{"formula": "cation-codoped polar orthorhombic HfO₂ containing Sr (3.12% of cation sites) and Mo (3.12% of cation sites)", "case": "stress-free, one quasi-random Hf30SrMoO64 cell, lowest unconstrained path found for polarization reversal in 32 formula units", "xc": "r2SCAN+rVV10", "remark": "not checked against measurements", "switching barrier [meV per formula unit]": 39.8}
{"formula": "CdS", "sg": "P63mc", "case": "wurtzite structure, in tension along [0001], other stresses relaxed", "xc": "DFT (r2SCAN)", "lowest phonon frequency (over a small supercell's wavevectors without the translations, negative if imaginary, at 16.9% tensile strain) [THz]": 0.99}
{"formula": "the reactant complex of the gas-phase insertion TaCl5 + GeH2 → Ta(GeH2Cl)Cl4", "case": "singlet", "xc": "ωB97X-D3(BJ)", "entropy at 298 K and 1 bar relative to the separated reactants [J/(mol K)]": -148.7, "Ta-H distance (additional bond between the two reactants) [Å]": 1.94, "Ta-H Mayer bond order (additional bond between the two reactants)": 0.42, "total Hirshfeld charge on the first reactant's atoms [e]": -0.02}
{"formula": "additional O atom in a-Zr₄₁Si₁₁N₄₈", "case": "mean over cells", "xc": "DFT (r2SCAN)", "remark": "not checked against measurements; a most stable site has a host atom moved to another place, and a lower one may have been missed; the glass itself settled at a site, which makes this unsure; a site's energy may be too low, if the glass itself settled; a learned potential made the glass", "zero-point correction to the solution energy at the most stable site (from triplet O2 gas) [eV]": 0.04}
{"formula": "missing O atom with F added, near the boundary of amorphous HfO₂ on amorphous Al₂O₃", "case": "0.9 Å into the amorphous Al2O3 from interface 1", "xc": "hybrid DFT (HSE06)", "remark": "one site in one model; not checked against measurements", "binding energy (positive if bound) relative to a free F atom (charge +1 before and after) [eV]": 7.38, "binding energy (positive if bound) relative to a free F atom (Fermi level at the CBM of amorphous HfO2) [eV]": 5.19}
{"formula": "titanium monosilicide", "sg": "Pnma", "case": "Cr(Ti), rich limits set by the pure elements or spontaneous vacancies, ignoring other compounds", "xc": "PBEsol on r2SCAN geometries", "remark": "not checked against measurements", "solution energy (Ti-rich, Cr from bulk Cr) [eV]": 1.85, "solution energy (Si-rich, Cr from bulk Cr) [eV]": 0.14}
{"formula": "a free-standing (111) film of 6 cation layers cut from polar orthorhombic (Pca21) HfO2", "case": "polar axis c, with 1 × (OH⁻ added on the positive face and H⁺ added on the negative face), doped with 1 La for Hf and 1 interstitial H per 45 Å² cell, dopants in the middle layers", "xc": "one-shot HSE06 on r2SCAN+rVV10 orbitals and geometries", "remark": "not checked against measurements", "solution energy (taking up hexagonal La2O3 and H2O and giving off monoclinic HfO2) [eV per La]": 0.664}
{"formula": "inward migration of oxygen at the Al/Ni-terminated (110) surface of NiAl", "case": "the most weakly bound atom of an adsorbed layer of 5.7 O atoms/nm² (4 per cell), with the others left on the surface, from its most stable site on the surface to that up to 2.15 Å deep", "xc": "r2SCAN+rVV10 + harmonic transition-state theory on rescaled rev-vdW-DF2 geometries and vibrations", "remark": "not checked against measurements; metastable, as a structure with another adatom moved lies lower; the saddle leads to a state with another adatom moved", "log10 of the rate constant in s⁻¹ (200 °C)": -7.7, "log10 of the rate constant in s⁻¹ (300 °C)": -4.1, "log10 of the rate constant in s⁻¹ (400 °C)": -1.6}
{"formula": "single Bi adatom at a square-microfacet (A-type) step on the Pt(111) surface", "xc": "DFT (PBEsol)", "remark": "the same calculation in r2SCAN+rVV10 missed its lab check on barriers", "hopping barrier on the upper terrace [eV]": 0.222, "hopping barrier along the step's foot [eV]": 0.540, "barrier for descending the step by a hop, from its upper edge [eV]": 0.561, "Ehrlich-Schwoebel barrier by a hop (descent saddle less terrace saddle) [eV]": 0.206, "barrier for descending the step by exchange, from its upper edge [eV]": 0.664, "Ehrlich-Schwoebel barrier by exchange (descent saddle less terrace saddle) [eV]": 0.308}
{"formula": "melt-quenched amorphous InGaZnO₄ (quench rate 3 K/ps)", "case": "O atom (bonded to 1 In, 2 Ga and 1 Zn; to 1 In, 1 Ga and 1 Zn without the defect; 3.62 Å from the defect) at an O vacancy holding one H (charge -1; as H on metal; the missing O was bonded to 1 In, 1 Ga and 2 Zn; nearest metals Zn at 1.3 Å, Ga at 1.9 Å, Zn at 1.9 Å, In at 2.6 Å and Ga at 3.2 Å)", "xc": "DFT (r2SCAN)", "remark": "not checked against measurements; a learned potential made the glass; it may ionize in a larger cell; metals trap two of the electrons, and in HSE06 such forms are almost never as stable as charge +1; without the cell's charged background, about 0.2 eV higher per unit of positive charge; with the core hole its sign may differ", "initial-state O 1s binding-energy shift (relative to its element's mean in the defect-free film) [eV]": 0.38, "initial-state O 1s binding-energy shift (relative to the same atom without the defect) [eV]": 0.11}
{"formula": "monoclinic hafnium dioxide", "case": "Pd(Hf), charge -1, spin 1/2, about C1 symmetry, nucleus: O with 3 Hf at 2.07 to 2.18 Å and 1 Pd at 2.24 Å, 2.24 Å from the atom with the most spin", "xc": "DD-PBE0 on HSE06 geometries", "isotropic ¹⁷O hyperfine coupling a [MHz]": -71.8, "axial ¹⁷O hyperfine coupling b (A∥ = a + 2b) [MHz]": -16.3, "quadrupole coupling eQVzz/h of ¹⁷O [MHz]": -2.06, "net spin on the atom (in its Voronoi cell) [electrons]": 0.103}
{"formula": "amorphous In-Zn oxide (In:Zn = 2:1)", "case": "O atom (bonded to 1 In and 2 Zn; 3.65 Å from the defect) at an O vacancy with one H 3.8 Å away (charge -1; as H on metal; the missing O was bonded to 3 In and 1 Zn; the metals nearest to the vacant site are Zn at 1.8 Å, In at 1.8 Å, In at 2.2 Å, Zn at 2.9 Å and In at 3.2 Å)", "xc": "HSE06 on r2SCAN geometries", "remark": "such values missed their lab check; a learned potential made the glass; it may ionize in a larger cell; metals trap two of the electrons, and in HSE06 such forms are almost never as stable as charge +1", "quadrupole coupling C_Q of ¹⁷O [MHz]": 3.98}
{"formula": "gaseous S(NMe2)2", "case": "name: bis(dimethylamido)sulfur", "xc": "ωB97X-D3(BJ)", "Hirshfeld charge on the S atom [e]": 0.07, "Hirshfeld charge on each dimethylamido ligand [e]": -0.03}
{"formula": "shorted capacitor of polar (Pca21) Hf0.5Zr0.5O2 (001) on Ti-ended TiN(111) and under Ir(111)", "case": "8 cation planes thick, ordered alloy, rock-salt TiN and fcc Ir strained to fit the film, abrupt single-domain model, polarization counted from cubic fluorite, polarized toward the top interface", "xc": "LDA on r2SCAN+rVV10 geometries", "remark": "the same calculation in HSE06 missed its lab check; the top electrode is strained by up to 6.9%", "electron barrier (interface that the polarization points away from) [eV]": 0.93, "electron barrier (interface that the polarization points toward) [eV]": 2.54, "hole barrier (interface that the polarization points away from) [eV]": 3.11, "hole barrier (interface that the polarization points toward) [eV]": 1.50}
{"formula": "Al(CH3CH(CH2)CH3)2(hfac) adsorbed on Al/Cu-terminated θ-CuAl2(101)", "case": "hfac: hexafluoroacetylacetonate", "xc": "rev-vdW-DF2", "remark": "this method missed its lab check on binding energies; the surface itself rearranges", "harmonic free energy of adsorption at 10 Pa (200 °C) [eV]": -0.31, "harmonic free energy of adsorption at 10 Pa (300 °C) [eV]": 0.03, "harmonic free energy of adsorption at 10 Pa (400 °C) [eV]": 0.36}
{"formula": "amorphous InGaZnO_x (In/Ga/Zn molar ratio 1/1/4)", "case": "O atom (bonded to 1 In, 1 Ga and 2 Zn; 3.49 Å from the defect) at interstitial H (charge +1; as a hydroxyl; nearest metals Zn at 2.4 Å, Zn at 2.4 Å, Zn at 2.4 Å, Zn at 2.6 Å and In at 2.7 Å)", "xc": "DFT (r2SCAN)", "remark": "not checked against measurements; a learned potential made the glass; includes a lasting rearrangement of the glass; without the cell's charged background, about 0.2 eV higher per unit of positive charge; with the core hole its sign may differ", "initial-state O 1s binding-energy shift (relative to its element's mean in the defect-free film) [eV]": 0.34, "initial-state O 1s binding-energy shift (relative to the same atom without the defect) [eV]": 0.06}
{"formula": "polar orthorhombic (Pca21) HfO2 with Sr on 6.25% of the cation sites and Nb on 12.5% of the cation sites", "case": "stress-free, one quasi-random Hf26Nb4Sr2O64 cell, single domain, axis 1 the long one and 3 along the polarization as counted from fluorite", "xc": "DFT (PBEsol)", "remark": "not checked against measurements", "elastic constant C44 [GPa]": 78, "elastic constant C55 [GPa]": 73, "elastic constant C66 [GPa]": 109}
{"formula": "aluminium nitride", "case": "Na(Al), charge -1, spin 1/2, about Cs symmetry, nucleus: Al with 4 N at 1.87 to 1.91 Å, 1.91 Å from the atom with the most spin", "xc": "hybrid DFT (HSE06)", "quadrupole coupling eQVzz/h of ²⁷Al [MHz]": 6.28, "field-gradient asymmetry η": 0.29, "net spin on the atom (in its Voronoi cell) [electrons]": 0.000, "net s spin on the atom (in its PAW sphere) [electrons]": -0.003, "net p spin on the atom (in its PAW sphere) [electrons]": -0.005, "net d spin on the atom (in its PAW sphere) [electrons]": 0.004}
{"formula": "aqueous Hf–N bond cleavage by HF and H₃O⁺ in the Hf(OH)₃-NH₂ cluster model of an oxidized hafnium nitride surface", "case": "3 further explicit waters, etchant at 1 mol/L, its parts already together, a path on which the metal first binds the new group", "xc": "B3LYP-D4/C-PCM", "remark": "this method missed its lab check; the metal has fewer neighbors than in many solids, so may react far more easily than its film; the metal may hold too few waters; ωB97M-V's barriers on metals are below measured ones", "Gibbs energy rise at 25 °C (between the two points that set ωB97M-V's barrier) [kJ/mol]": 52.2}
{"formula": "the aqueous cleavage of the Si-N bond of SiH(OH)2-NHSiH3 (a cluster model of silicon nitride) by water (helped by NH3)", "case": "3 further explicit waters, etchant at 1 mol/L, associative path", "xc": "LC-ωPBE-D3(BJ)/SMD//B3LYP-D4", "remark": "this method missed its lab check; the change with temperature is unreliable; ωB97M-V's Si-N barriers are far below those from measured etch rates", "log10 of the Eyring rate per bond in s⁻¹ (80 °C, 1 mol/L of etchant)": 3.2}
{"formula": "InAl₇N₈", "sg": "Cm", "case": "Ca(Al), an ordered alloy, on the 2a site with 4 N neighbours at a mean 1.91 Å", "xc": "DD-RSH-CAM", "remark": "this method missed its lab check", "transition level above valence band (+1/0) [eV]": 0.82, "transition level below conduction band (+1/0) [eV]": 4.39}
{"formula": "elemental ruthenium", "sg": "Fm3̄m", "case": "in uniaxial strain normal to (110), lateral lattice held", "xc": "DFT (r2SCAN)", "remark": "run without spin, though a magnetic state lies lower at the highest stress", "true tensile stress (at 1.2% tensile strain) [GPa]": 7.17, "true tensile stress (at 3% tensile strain) [GPa]": 16.6}
{"formula": "Mn_5 cluster on monolayer MoS₂", "case": "lowest form found, unreacted with the surface", "xc": "rev-vdW-DF2", "remark": "the same calculation in r2SCAN+rVV10 missed its lab check", "binding energy per atom against isolated adatoms (positive if bound) [eV]": 0.93}
{"formula": "F-43m phase of BAs with Ge-for-As substitution at 3.12% of the As positions (doping level 1.1×10²¹ cm⁻³)", "case": "periodic array of neutral dopants, at the undoped r2SCAN lattice, no spin-orbit coupling", "xc": "HSE06 on r2SCAN geometries", "remark": "this method missed its lab check", "calculated change in the band gap (undoped host with as many holes in jellium) [eV]": -0.014, "optical effective mass (undoped host with as many holes in jellium) [m_e]": 0.350, "unscreened plasma energy (undoped host with as many holes in jellium) [eV]": 2.12}
{"formula": "m-zirconium oxide", "case": "Sr(Zr)–V(O) center, charge -2, on the O site with 3 Zr at 2.05 to 2.16 Å, atom: O with 2 Zr at 1.96 to 2.06 Å and 1 Sr at 2.30 Å, 2.3 Å from the defect", "xc": "r2SCAN ΔSCF", "remark": "such values missed their lab check", "core-level O 1s binding-energy shift (relative to the same site in the perfect crystal) [eV]": -0.90, "core-level O 1s binding-energy shift (relative to the mean over O's sites in the perfect crystal) [eV]": -1.12, "initial-state part of the O 1s shift (relative to the same site in the perfect crystal) [eV]": -0.93, "final-state (screening) part of the O 1s shift (relative to the same site in the perfect crystal) [eV]": 0.03}
{"formula": "gas-phase dissociation V(NtBu)Br3⁺ → V(NtBu)Br2⁺ + Br", "xc": "ωB97M-V//ωB97X-D3(BJ)", "remark": "not checked against measurements", "dissociation energy at 0 K [eV]": 1.64}
{"formula": "aluminium arsenide", "case": "V(Al), net spin 2 μB at charge -1 and 1 μB at charge -2", "xc": "hybrid DFT (HSE06)", "remark": "the spin is unsure; such energies were too low in their lab check", "vertical emission energy if radiative (electron capture at charge -1) [eV]": 0.75, "vertical photoionization energy (electron release from charge -2) [eV]": 1.31, "vertical emission energy if radiative (hole capture at charge -2) [eV]": 0.77, "vertical photoionization energy (hole release from charge -1) [eV]": 1.34}
{"formula": "B1-phase GaN with Mg occupying 4.17% and Ta occupying 2.08% of cation sites", "case": "stress-free, one quasi-random Ga45Mg2TaN48 cell", "xc": "DFT (LDA)", "remark": "the same calculation in r2SCAN+rVV10 missed its lab check", "energy relative to the wurtzite phase [meV per formula unit]": 775.9}
{"formula": "bare β-Ga₂O₃ (010) surface", "case": "C atom (in CH3; bonded to 3 H, and to Ga of the surface) of reacted AlMe3 (split into C2H6Al (on Ga and O) and CH3 (on Ga)), coverage 0.73 per nm²", "xc": "PBEsol ΔSCF on r2SCAN+rVV10 geometries", "remark": "not checked against measurements; the surface is metastable, as it has a lower form; other products may be lower", "core-level C 1s binding-energy shift (relative to C bonded to 3 H and Al in gaseous AlMe3) [eV]": -0.18}
{"formula": "B on Si's site with added H near the interface of SiO2 on Si(001) (model 3)", "case": "3.5 Å into the Si from interface 1", "xc": "hybrid DFT (HSE06)", "remark": "one site in one model; this method missed its lab check", "isotropic Si-29 hyperfine coupling of the atom with the most spin (charge state -1) [MHz]": -183.9}
{"formula": "Si2N2O", "sg": "Cmc21", "case": "Cr on Si's site, charge 0, spin 1, about C1 symmetry", "xc": "r2SCAN on HSE06 geometries", "net spin on all the Cr atoms [electrons]": 1.85, "net spin on all the N atoms [electrons]": 0.06, "net spin on all the O atoms [electrons]": 0.03, "net spin on all the Si atoms [electrons]": 0.06}
{"formula": "As on Si sites at the coincidence-matched Ti(0001)/B20 CoSi(001) interface", "case": "substituting on the most open Si site, one solute atom per 1.15 nm², matched at 6:15 surface cells, rotated by 0°, Ti strained by 3.4% and -0.5%", "xc": "DFT (r2SCAN)", "remark": "not checked against measurements; an idealized interface, with no sites tried inside the Ti; the partner has distorted; r2SCAN probably overstates its magnetism; a lower structure may exist; a lower, rearranged form isn't counted; may not be fully relaxed; the host has moments that may be an artifact; the interface was relaxed in a higher electronic state", "segregation energy from a substitutional site in bulk CoSi (negative if bound) [eV]": -1.00}